formula  symmetry  theory  result
orthorhombic Ca$_{4}$GaSb  No. 62  r2SCAN  mean Bader basin volume V$_{Bader}$ of Ca 17.2 Å3; mean Bader basin volume V$_{Bader}$ of Ga 57.8 Å3; mean Bader basin volume V$_{Bader}$ of Sb 56.8 Å3
tetragonal LaIrSiN  No. 129  r2SCAN  mean Bader basin volume V$_{Bader}$ of La 20.3 Å3; mean Bader basin volume V$_{Bader}$ of Ir 21.9 Å3; mean Bader basin volume V$_{Bader}$ of Si 7.0 Å3; mean Bader basin volume V$_{Bader}$ of N 17.1 Å3
orthorhombic Zr$_{2}$Ir  No. 62  r2SCAN  mean Bader basin volume V$_{Bader}$ of Zr 15.3 Å3; mean Bader basin volume V$_{Bader}$ of Ir 31.0 Å3
Ti3NbO8  P2/m  r2SCAN+U  mean Bader basin volume V$_{Bader}$ of Ti 7.0 Å3; mean Bader basin volume V$_{Bader}$ of Nb 9.5 Å3; mean Bader basin volume V$_{Bader}$ of O 12.4 Å3
tetragonal TaMo$_{2}$B$_{2}$  No. 127  r2SCAN  mean Bader basin volume V$_{Bader}$ of Ta 12.9 Å3; mean Bader basin volume V$_{Bader}$ of Mo 13.4 Å3; mean Bader basin volume V$_{Bader}$ of B 9.5 Å3
tetragonal Hf$_{2}$ZrTiN  No. 123  r2SCAN  mean Bader basin volume V$_{Bader}$ of Hf 19.3 Å3; mean Bader basin volume V$_{Bader}$ of Zr 21.2 Å3; mean Bader basin volume V$_{Bader}$ of Ti 14.3 Å3; mean Bader basin volume V$_{Bader}$ of N 12.2 Å3
Na2CeGeSe4  P2/m  r2SCAN+rVV10  mean Bader basin volume V$_{Bader}$ of Na 9.6 Å3; mean Bader basin volume V$_{Bader}$ of Ce 19.5 Å3; mean Bader basin volume V$_{Bader}$ of Ge 18.2 Å3; mean Bader basin volume V$_{Bader}$ of Se 35.8 Å3
monoclinic Rb$_{3}$Pm$_{2}$SmO$_{6}$  No. 12  r2SCAN  mean Bader basin volume V$_{Bader}$ of Rb 24.1 Å3; mean Bader basin volume V$_{Bader}$ of Pm 16.7 Å3; mean Bader basin volume V$_{Bader}$ of Sm 16.1 Å3; mean Bader basin volume V$_{Bader}$ of O 16.5 Å3
monoclinic MgZn$_{2}$(AsO$_{4}$)$_{2}$  No. 14  r2SCAN  mean Bader basin volume V$_{Bader}$ of Mg 4.8 Å3; mean Bader basin volume V$_{Bader}$ of Zn 10.5 Å3; mean Bader basin volume V$_{Bader}$ of As 7.7 Å3; mean Bader basin volume V$_{Bader}$ of O 15.8 Å3
trigonal Ag$_{2}$HfF$_{8}$  No. 164  r2SCAN  mean Bader basin volume V$_{Bader}$ of Ag 17.8 Å3; mean Bader basin volume V$_{Bader}$ of Hf 9.8 Å3; mean Bader basin volume V$_{Bader}$ of F 14.9 Å3
orthorhombic Sc$_{4}$GaGeO  No. 63  r2SCAN  mean Bader basin volume V$_{Bader}$ of Sc 12.1 Å3; mean Bader basin volume V$_{Bader}$ of Ga 33.9 Å3; mean Bader basin volume V$_{Bader}$ of Ge 34.1 Å3; mean Bader basin volume V$_{Bader}$ of O 11.7 Å3
cubic La$_{12}$Ni$_{6}$Sn  No. 204  r2SCAN  mean Bader basin volume V$_{Bader}$ of La 28.6 Å3; mean Bader basin volume V$_{Bader}$ of Ni 23.0 Å3; mean Bader basin volume V$_{Bader}$ of Sn 47.4 Å3